Simulation summary

When an intermediate of the gas-phase ligand exchange Sc(Me-amd)Cp2 + BH3 → ScHCp2 + BH2N(C(CH3)(NCH3))(CH3) (singlet, with both the old and the new bonds; Me-amd: N,N'-dimethylacetamidinate) is calculated with ωB97X-D3(BJ), the distance between the Sc and N atoms whose bond is broken in the reaction is 2.21 Å, the Mayer bond order of the reaction's scissile Sc–N bond is 0.58, the distance between the B and H atoms whose bond is broken in the reaction is 1.27 Å, the Mayer bond order of the reaction's scissile B–H bond is 0.69, the d(Sc–H) for the bond formed by the reaction is 2.02 Å and the Mayer bond order of the Sc–H bond formed in the reaction is 0.31.

We ran ωB97X-D3(BJ) on the gas-phase ligand exchange Sc(Me-amd)Cp2 + AlH3 → ScHCp2 + AlH2(Me-amd) (Me-amd: N,N'-dimethylacetamidinate) and found that its R_Sc–N (reacting bond in reactant 1) is 2.18 Å, its Mayer's bond order for the reacting scandium-nitrogen bond in the first-listed reactant is 1.16, its Hirshfeld charge of Sc in the first reactant is 0.42 e, its second reactant's reacting Al–H bond length is 1.59 Å, its Mayer bond order of the reacting Al-H bond in the second reactant is 0.95 and its Hirshfeld charge on Al in the second reactant is 0.49 e.